DFT results

Q: What does r2SCAN meta-GGA give for interstitial Li (Li<sub>i</sub>) diffusion in fluorite-type calcium difluoride (Fm-3m) (charge state +1)?
A: The migration energy (E<sub>m</sub>) for three-dimensional transport is 1.20 eV.

Task: estimate the CCSD(T) embedded in RPA+ result for interstitial Fe (Fe<sub>i</sub>) diffusion in monoclinic zirconium oxide (charge state 0, unpaired electrons: 2) (remark: The region's orbitals weren't clearly set apart from the rest in both structures, so the two regions may not be alike; The program warned of embedding_open_shell_cut; this method missed its lab check).
Answer: E<sub>m</sub> in the (1 0 0) plane 2.19 eV

Task: estimate the r2SCAN on a learned potential's paths result for Ga migration by the vacancy mechanism in ZrGa (I41/amd) (path: the easiest).
Answer: barrier height for migration 0.92 eV

Q: What does HSE06 on a learned potential's paths give for vacancy-mediated Zn self-diffusion in Zn<sub>4</sub>TeSe<sub>3</sub> (R3m) (ion charge: 2, path: the easiest)?
A: The barrier height for migration is 1.20 eV.

Task: estimate the RPA+ on HSE06's orbitals result for interstitial Zn (Zn<sub>i</sub>) diffusion in bixbyite indium sesquioxide (charge state +2) (remark: this method missed its lab check).
Answer: migration energy barrier for 3D percolation 0.52 eV

Task: estimate the RPA+ on r2SCAN's orbitals result for interstitial Cu (Cu<sub>i</sub>) diffusion in 3C-carborundum (charge state +1) (remark: this method missed its lab check).
Answer: migration energy barrier for 3D percolation 1.71 eV

Q: What does RPA+ on HSE06's orbitals give for K migration by the interstitial mechanism in Ga2O3 (β-phase, charge +1) (remark: this method missed its lab check)?
A: The diffusion barrier along [0 1 0] is 0.42 eV.

Q: What does HSE06 on a learned potential's paths give for interstitial Cu (Cu<sub>i</sub>) diffusion in Cu<sub>2</sub>CdSiTeSe<sub>3</sub> (Cm) (ion charge: 1, path: the easiest)?
A: The barrier height for migration is 0.20 eV.

Task: estimate the r2SCAN meta-GGA result for interstitial Mo (Mo<sub>i</sub>) diffusion in diamond-cubic carbon (charge state 0) (remark: At the highest saddle the closed shell isn't the lowest electronic state).
Answer: migration energy barrier for 3D percolation 4.21 eV

Q: What does RPA+ on HSE06's orbitals give for interstitial Sn (Sn<sub>i</sub>) diffusion in ZnO (zinc(II) oxide) (charge state +2) (remark: this method missed its lab check)?
A: The E<sub>m</sub> in the (0 0 1) plane is 1.07 eV.

Q: What does HSE06 on a learned potential's paths give for interstitial Ag (Ag<sub>i</sub>) diffusion in wurtz-stannite AgCd<sub>2</sub>GaS<sub>4</sub> (ion charge: 1, path: the easiest)?
A: The barrier height for migration is 0.15 eV.

Task: estimate the RPA+ on r2SCAN's orbitals result for interstitial Cl (Cl<sub>i</sub>) diffusion in zircon-type hafnium orthosilicate (charge state +1) (remark: The lowest form's or the saddle's largest moves, in the smaller cell and then in HSE06, add up to over 0.8 Å, so HSE06's value is less sure; this method missed its lab check).
Answer: diffusion barrier along [0 0 1] 0.31 eV

Task: estimate the CCSD(T) embedded in RPA+ result for vacancy-mediated O self-diffusion in hexagonal lanthanum(III) oxide (charge state +2) (remark: not checked against measurements).
Answer: 2NN hop barrier (d = 3.14 Å) 0.54 eV

Q: What does r2SCAN meta-GGA give for interstitial Br (Br<sub>i</sub>) diffusion in zincblende boron monoarsenide (F-43m) (charge state -1)?
A: The migration energy (E<sub>m</sub>) for three-dimensional transport is 1.01 eV.

Task: estimate the RPA+ on HSE06's orbitals result for interstitial Ru (Ru<sub>i</sub>) diffusion in zincblende zinc(II) sulfide (charge state +2) (remark: If the spin changes on the way, to 2 unpaired electrons, the barrier in r2SCAN in the smaller cell could be as low as 1.80 eV; If the spin changes on the way, to 4 unpaired electrons, the barrier in r2SCAN could be as low as 1.71 eV; If the spin changes on the way, to 4 unpaired electrons, the barrier in HSE06 could be as low as 1.87 eV; this method missed its lab check).
Answer: migration energy barrier for 3D percolation 2.58 eV

Q: What does HSE06 hybrid DFT give for Va<sub>Si</sub>-mediated O<sub>Si</sub> diffusion in Si (elemental silicon) (charge state 0, unpaired electrons: 2) (remark: If the spin changes on the way, to 0 unpaired electrons, the barrier in r2SCAN could be as low as 1.97 eV; If the spin changes on the way, to 0 unpaired electrons, the barrier in HSE06 could be as low as 2.16 eV; In r2SCAN, in the smaller cell, this record's own spin lies at only 1.89 eV at the highest saddle of the path with 0 unpaired electrons; this method missed its lab check)?
A: The migration energy barrier for 3D percolation is 2.46 eV.

Q: What does HSE06 hybrid DFT give for Li migration by the interstitial mechanism in WSe2 (P63/mmc) (bulk 2H, charge +1)?
A: The E<sub>m</sub> in the (0 0 1) plane is 0.47 eV.

Task: estimate the r2SCAN meta-GGA result for interstitial Na (Na<sub>i</sub>) diffusion in ZnSe (zinc(II) selenide) (charge state +1).
Answer: migration energy (E<sub>m</sub>) for three-dimensional transport 0.94 eV

Task: estimate the HSE06 hybrid DFT result for interstitial Cl (Cl<sub>i</sub>) diffusion in ordered zincblende InGaAs<sub>2</sub> (charge state +1) (remark: not checked against measurements).
Answer: E<sub>m</sub> in the (0 0 1) plane 1.21 eV

Q: What does r2SCAN meta-GGA give for interstitial W (W<sub>i</sub>) diffusion in ordered crystalline indium gallium zinc oxide (P2/m) (charge state +4) (remark: In r2SCAN a form with the displaced host atom further from the guest, or the host further rearranged, lies up to 0.8 eV below the lowest compact form)?
A: The migration energy barrier along the [0 1 0] direction is 0.97 eV, the E<sub>m</sub> in the (0 0 1) plane (upper bound) is 1.56 eV and the upper bound on the 3D migration barrier is 2.63 eV.

Q: What does r2SCAN+U on a learned potential's paths give for interstitial O (O<sub>i</sub>) diffusion in Mg<sub>2</sub>VO<sub>4</sub> (I4<sub>1</sub>/amd) (ion charge: -2, path: the easiest)?
A: The barrier height for migration is 0.13 eV.

Q: What does HSE06 hybrid DFT give for Al migration by the interstitial mechanism in InP (F-43m) (zinc-blende, charge +3)?
A: The migration energy (E<sub>m</sub>) for three-dimensional transport is 1.69 eV.

Task: estimate the r2SCAN on a learned potential's paths result for vacancy-mediated La self-diffusion in G-lanthanum pyrosilicate (P2<sub>1</sub>/c) (ion charge: 3, path: the easiest).
Answer: barrier height for migration 2.31 eV

Q: What does HSE06 hybrid DFT give for Va<sub>Ga</sub>-mediated Sc<sub>Ga</sub> diffusion in GaN (gallium(III) nitride) (charge state -3)?
A: The E<sub>m</sub> in the (0 0 1) plane is 2.31 eV and the max. E<sub>TS</sub> over solute jumps is 1.63 eV.

Task: estimate the RPA+ on HSE06's orbitals result for interstitial In (In<sub>i</sub>) diffusion in Ge (germanium) (charge state +1) (remark: The program warned of gap_may_close).
Answer: migration energy barrier for 3D percolation 1.26 eV

Q: What does RPA+ on HSE06's orbitals give for Va<sub>N</sub>-mediated S<sub>N</sub> diffusion in AlN (aluminium nitride) (charge state +2) (remark: The guest and the vacancy have formal charges of one sign, so they may repel, and be kept together only by the definition; The program warned of gap_may_close; this method missed its lab check)?
A: The E<sub>m</sub> in the (0 0 1) plane is 4.84 eV.

Task: estimate the CCSD(T) embedded in RPA+ result for interstitial Cu (Cu<sub>i</sub>) diffusion in zincblende boron nitride (charge state +1) (remark: this method missed its lab check).
Answer: migration energy barrier for 3D percolation 0.42 eV

Q: What does r2SCAN meta-GGA give for interstitial Mn (Mn<sub>i</sub>) diffusion in rutile germanium oxide (P4<sub>2</sub>/mnm) (charge state +1, unpaired electrons: 4) (remark: At the lowest form or the saddle a carrier is only weakly bound, and spreads over much of the supercell)?
A: The migration energy barrier along the [0 0 1] direction is 0.88 eV and the upper bound on the 3D migration barrier is 1.54 eV.

Q: What does HSE06 hybrid DFT give for Va<sub>Y</sub>-mediated Ca<sub>Y</sub> diffusion in bixbyite yttrium(III) oxide (Ia-3) (charge state -4) (remark: The guest and the vacancy have formal charges of one sign, so they may repel, and be kept together only by the definition)?
A: The migration energy (E<sub>m</sub>) for three-dimensional transport is 2.65 eV and the max. E<sub>TS</sub> over solute jumps is 2.19 eV.

Q: What does r2SCAN+rVV10 on a learned potential's paths give for interstitial Cu (Cu<sub>i</sub>) diffusion in K<sub>2</sub>CuAs (Cmcm) (ion charge: 1, path: the easiest)?
A: The barrier height for migration is 0.28 eV.

Q: What does RPA+ on r2SCAN's orbitals give for interstitial O (O<sub>i</sub>) diffusion in GaSb (gallium(III) antimonide) (charge state 0)?
A: The migration energy barrier for 3D percolation is 1.32 eV.

Task: estimate the CCSD(T) embedded in RPA+ result for Cl migration by the interstitial mechanism in WS2 (bulk 2H, charge +1) (remark: In this method r2SCAN's two structures are level within 0.03 eV, so they probably aren't its own minimum and saddle, and its own barrier may be higher; The program warned of gap_may_close; this method missed its lab check).
Answer: E<sub>m</sub> in the (0 0 1) plane 0.00 eV